First-principles data

At the r2SCAN+rVV10 level, Li2ZrC3N6 in R-3c shows an upper NQR transition frequency ν_+ of ¹⁴N of 0.595 MHz.